Calculated properties

1. HfZrO4 (HZO) in Pc, pair made of a tantalum substitutional on hafnium and a carbon substitutional on oxygen, polar orthorhombic phase, Hf and Zr in alternate (001) planes, charge +3, at a 3-fold site of O, C1 symmetry: HSE06 at r2SCAN's lattice average distance between the defect C atom and 2 neighboring O atoms 1.476 Å